| compound | case | theory | calculated density [g cm⁻³] | effective polar phonon frequency ω_eff [cm^-1] |
|---|---|---|---|---|
| Ge-Ce co-doped m-Hf₀.₅Zr₀.₅O₂ (P21/c), 3.12 cat% Ge and 3.12 cat% Ce | stress-free, one quasi-random Hf15Zr15GeCeO64 cell | r²SCAN+rVV10 | 7.859 | 341 |